Calculated properties

formula  system  theory  remark  result
a-InGaZnO₄ (low density, 5.24 g/cc)  O atom (neighbours Zn at 1.92 Å (which has 4 O), In at 2.07 Å (4 O), In at 2.12 Å (4 O); 1.87 Å from the defect) at an O vacancy (charge +2; the missing O was bonded to 1 In, 1 Ga and 1 Zn; nearest metals Zn at 1.8 Å, In at 2.3 Å, Ga at 2.5 Å, Ga at 3.5 Å and In at 4.0 Å)  LAK on r2SCAN geometries  such values missed their lab check; a learned potential made the glass; includes a lasting rearrangement of the glass  ¹⁷O quadrupolar coupling constant C_Q 5.85 MHz; electric-field-gradient (EFG) asymmetry η 0.09
amorphous In-Ga-Zn oxide (In:Ga:Zn = 3:1:2)  O atom (bonded to 1 In, 1 Ga and 2 Zn; 2.94 Å from the defect) at interstitial H (charge +1; as a hydroxyl; nearest metals In at 2.5 Å, Ga at 2.5 Å, In at 2.6 Å, In at 2.7 Å and Zn at 2.8 Å)  HSE06 on r2SCAN geometries  such values missed their lab check; a learned potential made the glass  ¹⁷O quadrupolar coupling constant C_Q -3.05 MHz
amorphous In-Ga-Zn-O (In:Ga:Zn = 1:2:1)  O atom (bonded to 2 In, 1 Ga and 1 Zn at 2.12 to 2.22 Å), no defects, quench #6  LAK on r2SCAN geometries  such values missed their lab check; a learned potential made the glass  ¹⁷O quadrupolar coupling constant C_Q 4.10 MHz
amorphous In-Ga-Zn-O (In:Ga:Zn = 10:1:1)  O atom (bonded to 3 In and 1 Ga; 2.65 Å from the defect) at an O vacancy holding two H (charge +2; as one H on metal and a hydroxyl; the missing O was bonded to 3 In and 1 Ga; nearest metals Ga at 1.8 Å, In at 2.2 Å, In at 2.5 Å, In at 2.8 Å and In at 3.6 Å)  DFT (r2SCAN)  such values missed their lab check; a learned potential made the glass; includes a lasting rearrangement of the glass  ¹⁷O quadrupolar coupling constant C_Q -1.98 MHz; electric-field-gradient (EFG) asymmetry η 0.38